Simulation summary

Crystal; Space group; System; Theory; Computed minimum direct band gap [eV]
Sr3STe2; P-3m1; -; evGW0@r2SCAN; 3.949
GaAlN2; P4/nmm; +0.8% biaxial strain in the (001) plane; sX-LDA; 3.065
PbF4; I41/amd; -; rSCAN; 2.345
Ge2N2O; Cmc21; -; DD-RSH-CAM; 5.882